[DFT-r2SCAN] Hf at the (530)[001] Σ17 symmetric tilt GB in bcc Mo, substituting on the most compressed Mo site, one solute atom per 0.87 nm² (remark: this method missed its lab check): segregation energy ΔE_seg from a bulk Mo substitutional site (negative if bound) = 0.45 eV